Relaxed structures from a DFT study of the Sb vacancy at the Sb core of the 30° Shockley partial in AlSb (F-43m)

They can include metastable forms and reference structures, such as a clean host or a free molecule. Learned potentials proposed many of the starting structures, and made any amorphous part.

The defect in the dipole's cell (Al288Sb287, net moment 1 μB), relaxed in r2SCAN:
575
Lattice="23.3494 -21.4254 1.0394 22.1577 21.4254 -0.9375 0 0 17.4789" pbc="T T T"
Sb 13.615 10.247 -0.41
Al 16.156 11.127 -0.267
Al 31.301 11.165 -0.307
Sb 18.727 6.683 -0.224
Sb 26.312 6.674 -0.176
Al 21.258 7.564 -0.18
Al 28.827 7.565 -0.229
Sb 21.233 10.238 -0.189
Sb 28.798 10.242 -0.226
Al 23.759 11.125 -0.177
Sb 16.188 13.81 -0.233
Al 26.286 14.694 -0.158
Al 26.383 3.999 -0.122
Sb 23.767 13.801 -0.131
Al 18.727 14.696 -0.149
Sb 18.798 17.373 -0.052
Sb 26.319 17.369 -0.064
Al 21.338 18.28 -0.02
Al 29.27 -3.117 0.245
Al 14.165 -3.163 0.268
Sb 34.467 -3.908 0.414
Al 34.447 -6.613 0.519
Al 11.675 -6.757 0.575
Sb 11.688 -4.092 0.622
Sb 9.148 -7.597 0.677
Al 6.671 -3.163 0.799
Al 37.029 -3.064 0.915
Sb 6.869 -0.485 0.993
Al 4.372 0.467 1.111
Sb 44.911 -0.465 1.184
Al 42.409 0.447 1.245
Sb 4.628 3.135 1.332
Sb 37.2 -0.404 1.377
Al 7.194 3.989 1.398
Sb 7.25 6.673 1.503
Al 37.579 4.084 1.624
Al 12.351 0.198 1.733
Sb 12.317 2.928 1.734
Sb 37.618 6.748 1.665
Al 9.799 7.541 1.678
Al 12.346 11.168 1.75
Sb 35.072 3.261 1.816
Sb 14.867 6.605 1.842
Al 32.585 7.624 1.815
Sb 32.568 10.286 1.848
Al 14.882 3.899 1.908
Sb 30.093 6.682 1.945
Al 17.411 7.524 1.944
Sb 17.414 10.212 1.929
Sb 20.066 3.111 2.048
Al 30.157 4.004 2.006
Sb 22.524 6.671 2.012
Al 25.047 7.559 2.009
Sb 25.019 10.235 2.004
Al 19.95 11.11 1.993
Al 27.539 11.127 1.967
Sb 19.975 13.791 2.038
Sb 27.537 13.805 2.013
Sb 32.743 -0.45 2.118
Sb 27.65 3.107 2.066
Al 22.591 3.997 2.07
Al 22.504 14.688 2.062
Al 25.086 18.274 2.145
Sb 25.297 -0.46 2.205
Al 20.229 0.444 2.225
Al 27.809 0.434 2.173
Sb 22.562 17.367 2.16
Sb 17.722 -0.458 2.263
Sb 20.405 -18.298 2.404
Al 22.926 -17.393 2.367
Sb 22.994 -14.717 2.446
Al 22.992 -6.69 2.44
Sb 22.928 -4.017 2.359
Al 17.876 -3.13 2.384
Al 25.45 -3.13 2.369
Al 17.973 -13.805 2.512
Al 25.522 -13.826 2.453
Sb 17.978 -11.135 2.537
Sb 25.549 -11.148 2.48
Al 28.082 -10.264 2.526
Al 20.494 -10.249 2.483
Sb 20.472 -7.576 2.459
Sb 28.075 -7.585 2.492
Al 15.427 -6.7 2.549
Sb 15.375 -4.029 2.484
Sb 30.566 -4.011 2.472
Al 33.093 -3.075 2.529
Al 30.608 -6.689 2.573
Al 35.058 0.721 2.623
Sb 33.169 -11.186 2.678
Al 12.934 -10.276 2.689
Sb 12.925 -7.611 2.738
Sb 35.719 -7.558 2.735
Al 10.389 -3.125 2.778
Al 7.895 -6.727 2.878
Al 38.268 -6.703 2.98
Sb 7.899 -4.041 2.963
Sb 38.329 -4.023 3.075
Al 40.892 -3.144 3.18
Al 8.033 0.402 3.228
Sb 3.102 -0.468 3.259
Al 0.603 0.456 3.312
Sb 41.158 -0.474 3.41
Al 38.659 0.402 3.513
Sb 8.505 3.028 3.583
Sb 38.803 3.105 3.759
Al 11.087 3.861 3.905
Sb 11.073 6.575 3.883
Al 36.365 7.617 3.872
Al 33.867 4.181 4.011
Sb 33.827 6.821 4.006
Al 13.602 7.528 4.004
Sb 13.609 10.229 3.956
Sb 16.203 3.072 4.134
Sb 18.701 6.649 4.143
Al 28.829 7.563 4.135
Sb 28.793 10.235 4.141
Al 16.147 11.124 4.102
Al 31.304 11.133 4.055
Sb 16.174 13.81 4.139
Sb 31.424 3.108 4.178
Al 18.751 3.97 4.205
Al 26.381 3.994 4.244
Sb 26.315 6.668 4.19
Al 21.236 7.542 4.187
Sb 21.221 10.22 4.179
Al 23.748 11.112 4.192
Sb 23.759 13.79 4.237
Al 18.714 14.693 4.225
Al 26.279 14.681 4.215
Sb 13.613 -0.505 4.267
Al 16.224 0.399 4.321
Al 31.519 0.411 4.327
Sb 23.868 3.105 4.263
Sb 18.774 17.371 4.33
Sb 26.316 17.359 4.309
Sb 21.528 -0.459 4.393
Sb 29.018 -0.461 4.403
Al 24.033 0.435 4.382
Al 21.31 18.278 4.357
Sb 24.17 -18.292 4.547
Al 21.657 -3.129 4.534
Al 19.147 -17.4 4.605
Al 26.707 -17.389 4.559
Sb 26.784 -14.713 4.642
Al 21.732 -13.824 4.638
Sb 24.26 -7.582 4.634
Al 19.211 -6.692 4.646
Sb 19.148 -4.021 4.568
Sb 26.731 -4.025 4.577
Al 14.066 -3.124 4.644
Al 29.256 -3.124 4.622
Sb 19.214 -14.72 4.68
Al 29.325 -13.832 4.708
Sb 21.751 -11.147 4.666
Sb 29.363 -11.148 4.724
Al 16.72 -10.255 4.733
Al 24.276 -10.258 4.66
Sb 16.7 -7.587 4.716
Al 26.789 -6.699 4.662
Sb 14.212 -11.152 4.842
Al 31.904 -10.257 4.837
Sb 31.919 -7.56 4.782
Sb 34.487 -3.907 4.778
Al 11.619 -6.716 4.909
Al 34.454 -6.614 4.884
Sb 9.124 -7.625 5.044
Sb 11.582 -4.022 4.965
Al 6.675 -3.184 5.199
Al 35.118 0.719 5.239
Al 37.07 -3.098 5.264
Sb 6.869 -0.505 5.407
Al 4.364 0.463 5.442
Sb 44.834 -0.464 5.577
Sb 37.434 -0.471 5.725
Al 42.332 0.447 5.65
Sb 4.627 3.128 5.697
Al 7.193 3.979 5.766
Sb 7.25 6.666 5.848
Al 37.604 4.086 5.964
Sb 37.626 6.749 6.037
Al 9.801 7.526 6.037
Sb 35.115 3.237 6.14
Al 12.345 11.164 6.116
Sb 12.387 3.019 6.182
Sb 14.89 6.649 6.221
Al 32.578 7.629 6.219
Sb 32.564 10.287 6.232
Al 14.928 3.963 6.298
Al 30.146 4.007 6.344
Sb 30.086 6.683 6.315
Al 17.43 7.546 6.315
Sb 17.423 10.227 6.295
Al 27.524 11.1 6.338
Sb 20.057 3.103 6.406
Sb 27.641 3.106 6.435
Al 22.584 3.986 6.433
Sb 22.516 6.66 6.377
Al 25.04 7.545 6.373
Sb 25.005 10.218 6.372
Al 19.958 11.115 6.361
Sb 19.979 13.793 6.404
Sb 27.509 13.769 6.388
Al 22.506 14.689 6.43
Sb 17.666 -0.461 6.487
Sb 32.959 -0.391 6.47
Al 20.191 0.432 6.518
Sb 22.56 17.367 6.523
Al 25.08 18.278 6.512
Sb 25.268 -0.465 6.594
Al 27.768 0.433 6.574
Al 22.909 -17.39 6.741
Sb 22.924 -4.02 6.735
Al 17.861 -3.124 6.73
Al 25.444 -3.134 6.741
Al 12.609 0.369 6.651
Sb 20.386 -18.298 6.778
Sb 22.987 -14.714 6.817
Al 25.515 -13.818 6.825
Sb 25.549 -11.141 6.849
Sb 20.469 -7.577 6.835
Al 22.989 -6.692 6.814
Sb 15.364 -4.035 6.806
Sb 30.591 -3.99 6.836
Al 17.977 -13.803 6.88
Sb 17.978 -11.133 6.911
Al 28.083 -10.255 6.896
Al 20.494 -10.249 6.856
Sb 28.084 -7.574 6.861
Al 15.422 -6.708 6.895
Al 30.62 -6.673 6.939
Al 33.124 -3.041 6.886
Sb 33.17 -11.197 7.039
Al 12.934 -10.292 7.031
Sb 12.924 -7.632 7.037
Sb 35.714 -7.561 7.106
Al 10.36 -3.293 7.25
Al 7.862 -6.781 7.256
Al 38.261 -6.7 7.361
Sb 7.854 -4.124 7.36
Sb 38.309 -4.018 7.473
Al 40.87 -3.134 7.565
Sb 3.093 -0.462 7.601
Al 0.604 0.459 7.653
Al 7.981 0.487 7.652
Sb 10.346 -0.67 7.806
Sb 41.066 -0.457 7.835
Al 38.558 0.478 7.974
Sb 8.459 3.114 7.977
Sb 38.784 3.154 8.146
Al 36.361 7.622 8.243
Al 11.061 3.919 8.295
Sb 11.066 6.619 8.266
Sb 13.613 10.246 8.328
Al 33.867 4.059 8.356
Sb 33.852 6.731 8.367
Al 13.605 7.551 8.379
Al 31.292 11.136 8.43
Sb 16.268 3.106 8.509
Sb 31.39 3.135 8.537
Sb 18.726 6.678 8.514
Al 28.821 7.55 8.509
Sb 21.228 10.233 8.55
Sb 28.788 10.222 8.512
Al 16.156 11.128 8.471
Sb 16.186 13.81 8.506
Al 31.606 0.472 8.615
Sb 23.86 3.101 8.631
Al 18.791 4.005 8.577
Al 26.377 3.991 8.615
Sb 26.304 6.664 8.561
Al 21.256 7.558 8.557
Al 23.753 11.118 8.563
Sb 23.755 13.794 8.609
Al 18.725 14.696 8.592
Al 26.273 14.683 8.585
Sb 14.089 -0.5 8.744
Sb 21.455 -0.455 8.743
Sb 29.097 -0.451 8.737
Al 16.547 0.443 8.718
Al 23.975 0.428 8.749
Sb 18.793 17.373 8.691
Sb 26.299 17.359 8.678
Al 21.331 18.28 8.729
Sb 24.169 -18.29 8.91
Al 26.705 -17.384 8.926
Sb 19.123 -4.013 8.929
Sb 26.741 -4.016 8.943
Al 21.637 -3.124 8.9
Al 19.145 -17.393 8.984
Sb 26.784 -14.71 9.005
Al 21.731 -13.821 9.012
Sb 21.754 -11.145 9.037
Al 24.278 -10.255 9.032
Sb 24.266 -7.579 9.004
Al 19.192 -6.687 9.013
Al 26.795 -6.692 9.03
Al 14.138 -3.173 9.011
Al 29.27 -3.118 8.984
Sb 19.212 -14.715 9.054
Al 29.329 -13.841 9.069
Sb 29.364 -11.155 9.088
Al 16.706 -10.252 9.103
Sb 16.677 -7.58 9.084
Sb 31.915 -7.564 9.149
Sb 14.188 -11.132 9.22
Al 31.904 -10.262 9.2
Sb 34.468 -3.908 9.153
Al 11.684 -6.865 9.272
Al 34.448 -6.614 9.256
Sb 11.712 -4.236 9.295
Sb 9.137 -7.636 9.413
Al 6.642 -3.157 9.559
Al 37.03 -3.064 9.654
Sb 6.692 -0.467 9.757
Al 4.248 0.488 9.836
Sb 44.899 -0.465 9.947
Al 42.4 0.447 9.995
Sb 37.205 -0.404 10.119
Sb 4.609 3.146 10.073
Al 7.176 4.019 10.151
Sb 7.239 6.696 10.235
Al 37.578 4.088 10.369
Sb 37.616 6.753 10.414
Al 9.793 7.551 10.419
Sb 12.444 3.08 10.526
Al 12.347 11.174 10.488
Sb 35.072 3.262 10.558
Sb 14.914 6.685 10.587
Al 32.584 7.623 10.557
Sb 32.568 10.284 10.591
Sb 10.442 -0.658 10.735
Al 14.972 4.008 10.659
Al 30.155 4.003 10.746
Sb 30.092 6.681 10.686
Al 17.451 7.57 10.686
Al 25.048 7.556 10.748
Sb 17.434 10.247 10.669
Sb 25.016 10.23 10.743
Al 19.968 11.13 10.734
Al 27.534 11.115 10.706
Sb 27.528 13.787 10.749
Sb 20.075 3.114 10.783
Sb 27.647 3.107 10.804
Al 22.596 3.997 10.807
Sb 22.527 6.671 10.75
Sb 19.985 13.808 10.779
Al 22.514 14.699 10.806
Sb 25.287 -0.46 10.933
Sb 32.745 -0.45 10.858
Al 12.836 0.448 10.884
Al 20.233 0.444 10.94
Al 27.802 0.433 10.907
Sb 22.571 17.376 10.905
Al 25.096 18.285 10.893
Sb 17.729 -0.452 10.964
Sb 20.399 -18.297 11.145
Al 22.917 -17.389 11.11
Sb 22.924 -4.015 11.094
Al 17.878 -3.123 11.119
Al 25.446 -3.13 11.105
Sb 22.992 -14.714 11.187
Al 25.519 -13.822 11.196
Sb 25.548 -11.145 11.219
Al 20.493 -10.248 11.223
Sb 20.468 -7.575 11.196
Sb 28.075 -7.583 11.23
Al 22.989 -6.688 11.178
Sb 15.379 -4.033 11.212
Sb 30.566 -4.011 11.21
Al 17.972 -13.804 11.253
Sb 17.976 -11.134 11.276
Al 28.081 -10.261 11.262
Al 15.42 -6.705 11.283
Al 30.608 -6.688 11.309
Al 33.093 -3.075 11.268
Sb 33.169 -11.177 11.414
Al 12.932 -10.272 11.439
Al 10.412 -3.262 11.406
Al 35.06 0.721 11.364
Sb 12.917 -7.607 11.488
Sb 35.72 -7.553 11.474
Al 7.88 -6.751 11.611
Al 38.27 -6.699 11.72
Sb 7.9 -4.087 11.684
Sb 38.33 -4.02 11.816
Al 8.187 0.458 11.8
Al 40.893 -3.142 11.924
Sb 3.106 -0.46 12.038
Al 0.608 0.457 12.076
Sb 41.161 -0.473 12.165
Al 38.661 0.402 12.26
Sb 8.511 3.093 12.308
Sb 38.803 3.105 12.501
Sb 11.08 6.625 12.629
Al 36.36 7.631 12.621
Al 11.094 3.923 12.652
Sb 33.826 6.824 12.75
Al 13.615 7.56 12.749
Sb 13.617 10.254 12.699
Al 33.867 4.183 12.753
Al 16.157 11.141 12.843
Al 31.313 11.153 12.797
Sb 16.265 3.121 12.883
Sb 31.423 3.11 12.918
Sb 18.73 6.681 12.885
Sb 26.32 6.675 12.93
Al 21.26 7.564 12.929
Al 28.833 7.573 12.876
Sb 21.239 10.241 12.92
Sb 28.802 10.248 12.881
Al 23.765 11.13 12.933
Sb 16.18 13.824 12.88
Sb 23.871 3.109 13.003
Al 18.797 4.006 12.951
Al 26.384 3.999 12.984
Sb 23.781 13.808 12.977
Al 18.722 14.702 12.967
Al 26.303 14.704 12.953
Sb 26.37 17.384 13.041
Sb 21.533 -0.454 13.12
Sb 29.013 -0.46 13.139
Al 24.037 0.438 13.115
Al 31.515 0.412 13.064
Al 16.433 0.456 13.122
Sb 18.783 17.379 13.072
Al 21.321 18.283 13.102
Sb 13.922 -0.467 13.169
Sb 24.166 -18.289 13.287
Al 19.147 -17.399 13.348
Al 26.7 -17.383 13.303
Sb 19.15 -4.019 13.303
Sb 26.728 -4.024 13.315
Al 21.66 -3.125 13.272
Sb 19.214 -14.719 13.421
Sb 26.782 -14.708 13.384
Al 21.733 -13.823 13.381
Al 29.32 -13.817 13.447
Sb 21.751 -11.145 13.406
Al 24.276 -10.256 13.401
Sb 24.259 -7.58 13.373
Al 19.208 -6.691 13.384
Al 26.789 -6.699 13.402
Al 14.105 -3.134 13.383
Al 29.254 -3.123 13.36
Sb 29.361 -11.136 13.462
Al 16.718 -10.254 13.473
Sb 16.697 -7.588 13.452
Sb 31.919 -7.554 13.52
Sb 34.486 -3.905 13.518
Sb 14.204 -11.133 13.6
Al 31.903 -10.248 13.574
Al 34.455 -6.611 13.624
Al 11.627 -6.645 13.657
Sb 11.59 -3.942 13.698
Sb 9.142 -7.602 13.78
Al 6.74 -3.14 13.919
Al 37.069 -3.098 14.004
Al 35.114 0.72 13.979
Sb 7.055 -0.466 14.072
Al 4.511 0.451 14.166
Sb 44.853 -0.462 14.343
Al 42.346 0.448 14.404
Sb 4.645 3.129 14.424
Sb 37.429 -0.471 14.467
Al 7.194 4.013 14.48
Sb 7.252 6.693 14.586
Al 37.604 4.087 14.704
Sb 37.627 6.75 14.776
Al 9.798 7.558 14.776
Sb 12.417 3.067 14.904
Sb 35.115 3.237 14.88
Al 12.348 11.176 14.859
Al 14.951 3.994 15.03
Sb 14.909 6.676 14.96
Al 32.58 7.642 14.961
Sb 17.434 10.244 15.036
Sb 32.566 10.303 14.976
Al 30.147 4.013 15.084
Sb 22.532 6.676 15.12
Sb 30.089 6.691 15.056
Al 17.445 7.566 15.054
Al 25.054 7.563 15.115
Sb 25.025 10.239 15.113
Al 19.969 11.128 15.101
Al 27.544 11.131 15.078
Sb 19.993 13.806 15.144
Sb 27.547 13.808 15.125
Sb 32.955 -0.391 15.209
Sb 20.079 3.116 15.157
Sb 27.642 3.11 15.176
Al 22.601 4.002 15.179
Al 22.522 14.701 15.169
Al 25.117 18.29 15.239
Sb 17.77 -0.457 15.281
Sb 25.265 -0.462 15.334
Al 20.266 0.446 15.283
Al 27.767 0.436 15.313
Sb 22.589 17.379 15.261
Al 12.698 0.426 15.377
Sb 20.39 -18.296 15.52
Al 22.914 -17.392 15.484
Sb 15.386 -4.05 15.549
Sb 22.924 -4.016 15.474
Al 17.881 -3.127 15.476
Al 25.445 -3.131 15.481
Sb 22.991 -14.715 15.559
Al 17.978 -13.801 15.62
Al 25.518 -13.818 15.569
Sb 25.55 -11.14 15.59
Al 28.085 -10.255 15.64
Al 20.495 -10.248 15.596
Sb 20.469 -7.575 15.573
Sb 28.084 -7.574 15.602
Al 15.43 -6.713 15.639
Al 22.989 -6.689 15.553
Sb 30.589 -3.989 15.575
Al 33.122 -3.041 15.625
Sb 17.979 -11.131 15.651
Al 30.619 -6.672 15.68
Sb 33.17 -11.173 15.781
Al 12.924 -10.241 15.785
Sb 12.906 -7.564 15.805
Sb 35.716 -7.552 15.848
Al 7.902 -6.717 15.989
Al 10.431 -3.083 16.016
Al 38.264 -6.696 16.103
Sb 7.942 -4.048 16.087
Sb 38.311 -4.014 16.213
Al 40.872 -3.133 16.304
Sb 3.203 -0.454 16.333
Al 0.681 0.453 16.397
Al 8.209 0.475 16.366
Sb 41.063 -0.456 16.575
Al 38.556 0.477 16.713
Sb 8.462 3.132 16.681
Sb 10.619 -0.511 16.778
Sb 38.787 3.152 16.883
Al 11.042 3.941 17.004
Sb 11.067 6.636 16.993
Al 36.36 7.626 16.978
Al 33.866 4.061 17.094
Sb 33.852 6.734 17.104
Al 13.604 7.551 17.117
Sb 16.267 3.109 17.248
Sb 31.39 3.136 17.276
Al 18.791 4.013 17.321
Sb 14.185 -0.505 17.44
Al 31.605 0.473 17.354
Sb 23.868 3.106 17.377
Sb 21.48 -0.453 17.515
Sb 29.096 -0.45 17.477
Al 23.994 0.433 17.504
Al 16.617 0.463 17.49
Sb 24.188 -18.292 17.649
Al 21.645 -3.124 17.645
Al 19.148 -17.393 17.724
Al 26.724 -17.395 17.657
Sb 26.793 -14.718 17.746
Sb 24.267 -7.578 17.743
Sb 19.133 -4.016 17.677
Sb 26.741 -4.016 17.683
Sb 19.214 -14.715 17.793
Al 21.732 -13.821 17.751
Al 29.336 -13.846 17.815
Sb 29.366 -11.158 17.834
Sb 21.756 -11.145 17.776
Al 16.709 -10.252 17.844
Al 24.28 -10.254 17.772
Sb 16.682 -7.581 17.829
Al 19.197 -6.689 17.756
Al 26.795 -6.691 17.771
Al 31.903 -10.258 17.946
Sb 31.914 -7.561 17.892
Sb 14.189 -11.126 17.951
